Computed values

Formula & Space group & System & Theory & Remark & Result \\
\hline
SnZnO2 (001) surface & P-1, triclinic & 22.2 Å thin film & DFT (PBEsol) & - & EA 3.77 eV \\
GaAlPAs & Pmm2, orthorhombic & neutral aluminum-on-phosphorus antisite defect, calculated in a cell of 32 atoms & HSE06 hybrid DFT & - & theoretical largest eigenvalue gap in the neighborhood of the Fermi level 0.605 eV; theoretical gap between the highest occupied and lowest unoccupied levels 0.000 eV \\
CdAl2SnO6 & R3, rhombohedral & neutral cadmium-on-aluminum antisite defect (site 1 of 2), calculated in a cell of 40 atoms & r2SCAN meta-GGA & - & average displacement of first-nearest-neighbor atoms away from the defect site 0.215 Å; maximum host-atom displacement 0.259 Å \\
Ni6SiSb & P4/mmm, tetragonal & - & r2SCAN meta-GGA & - & D(E) averaged from about 0.4 eV below to about 0.4 eV above EF 0.629 states/eV per atom \\
CaLa2Cu2O6 & I4/mmm, tetragonal & - & DFT (PBEsol) & - & average volume per atom 12.5 A^3/atom \\
RuIr3 & P4/mmm, tetragonal & palladium replacing iridium (next to 8 Ir and 4 Ru), 1-in-24 replacement & PET-OMat-S (machine-learned potential) & - & energy of substitution 0.58 eV \\
Ti2Sn2SSe7 & P3m1, trigonal & neutral sulfur-on-selenium antisite defect (site 7 of 7), calculated in a cell of 36 atoms & HSEsol & - & theoretical largest eigenvalue gap in the neighborhood of the Fermi level 0.505 eV; theoretical gap between the highest occupied and lowest unoccupied levels 0.505 eV \\
Nb7Rh & R-3m, rhombohedral & neutral niobium-site vacancy (site 1 of 3), calculated in a cell of 32 atoms & DFT (PBEsol) & - & D(E) averaged from about 0.4 eV below to about 0.4 eV above EF 0.950 states/eV per atom \\
wolframite-type ScTaO4 & P2/c & Au substituting for Sc, 1 in 4 & DFT (PBEsol) & - & net spin magnetization integrated over the cell 1.996 μB; largest atomic spin magnetic moment 0.865 μB \\
ZrAu2Ga & Fm-3m & (110) surface, 9.3 Å film & PBEsol+SOC & - & D(E) averaged from about 0.2 eV below to about 0.2 eV above EF 0.668 states/eV per atom \\
K2Pd3Se4 & Fmmm & (110) surface, 8.2 Å film & r2SCAN meta-GGA & - & work function Φ 4.70 eV \\
BaReF6 (11-20) surface & R-3m, rhombohedral & 3.7 Å thin film & HSE06 hybrid DFT & - & surface energy σ 0.21 J/m2 \\
Rh4Al3GaGe2 & Cm, monoclinic & - & PET-OMat-S (machine-learned potential) & - & transverse sound velocity vt of the polycrystalline aggregate 2.551 km/s; θD from elastic constants 340.4 K \\
SrSO2 & Aea2, orthorhombic & - & DSH & - & theoretical electronic band gap 4.74 eV \\
PtNiO2 (11-20) surface & R-3m, rhombohedral & 5.7 Å thin film & DFT (PBEsol) & not the ground state & D(E) averaged from about 0.2 eV below to about 0.2 eV above EF 0.608 states/eV per atom; DOS spin polarization near EF 26.27 %; largest atomic spin magnetic moment 0.944 μB \\
C2A & Ima2, orthorhombic & sodium replacing aluminum (4-fold site), 1-in-8 replacement & AK13 & doubtful: the moment doesn't fit the electron count, so bands are partly filled on this k-mesh & net spin magnetization integrated over the cell 1.778 μB; largest atomic spin magnetic moment 0.433 μB \\
NbAuAl & I4mm, tetragonal & neutral gold-site vacancy, calculated in a cell of 27 atoms & HSE06 hybrid DFT & - & D(E) averaged from about 0.4 eV below to about 0.4 eV above EF 0.390 states/eV per atom \\
ThAsS (100) surface & P4/nmm, tetragonal & 6.0 Å thin film & r2SCAN meta-GGA & - & theoretical electronic band gap 0.00 eV \\
CdGa2Se2Te2 & P1, triclinic & - & HSE12s & - & theoretical largest eigenvalue gap in the neighborhood of the Fermi level 2.081 eV; theoretical gap between the highest occupied and lowest unoccupied levels 2.081 eV \\
Sc3Pd2Cu & P4/mmm, tetragonal & - & PET-MAD-S 1.6 (machine-learned potential) & - & average volume per atom 17.6 A^3/atom \\
YB2C2 & I4/mcm & Sr substituting for Y, 1 in 8 & DFT (PBEsol) & - & unit cell dimension a 5.331 Å; c-axis length 7.151 Å; average nearest-neighbor distance at the 16-coordinate dopant site 2.751 Å; ΔV/V (per-atom volumes) 1.756 % \\
AgAsO3 & R-3, rhombohedral & copper replacing silver, 1-in-8 replacement & DFT-LDA & doubtful: it includes the strain energy of another functional's geometry & energy of substitution -0.04 eV \\
beta-Mn-type Mo3Al2C (001) surface & - & 3.4 Å thin film & DFT (PBEsol) & - & D(E) averaged from about 0.2 eV below to about 0.2 eV above EF 0.851 states/eV per atom \\
Cr2Pt6B & - & (111)-oriented film, roughly 14 angstroms thick, using the ordered phase's crystallographic axes & r2SCAN meta-GGA & - & work function Φ 5.52 eV \\